Simulation summary

Q: What does PBEsol+DMFT give for a neutral Ni vacancy in Pd2NiZn (space group P4/mmm) (32-atom cell)?
A: The maximum long-time d-shell magnetic moment in the paramagnetic phase is 0.881 Bohr magnetons and the largest instantaneous d-electron local moment is 1.039 Bohr magnetons.

Task: estimate the PBEsol+DMFT result for the (100) surface of TbCo2B2 (space group I4/mmm) (3.5 Å film) (remark: not the ground state).
Answer: maximum long-time d-shell magnetic moment in the paramagnetic phase 0.424 Bohr magnetons, largest instantaneous d-electron local moment 1.482 Bohr magnetons and mass enhancement m*/m 1.536

Task: estimate the PBEsol+DMFT result for a (110) slab of Ni8P (space group I4/mmm, no. 139) (10.3 Å film).
Answer: maximum long-time d-shell magnetic moment in the paramagnetic phase 0.342 Bohr magnetons, largest instantaneous d-electron local moment 1.024 Bohr magnetons and mass enhancement m*/m 2.034

Task: estimate the PBEsol+DMFT result for ScAgCr2O8 (space group I-4m2).
Answer: maximum long-time d-shell magnetic moment in the paramagnetic phase 0.000 Bohr magnetons and largest instantaneous d-electron local moment 1.694 Bohr magnetons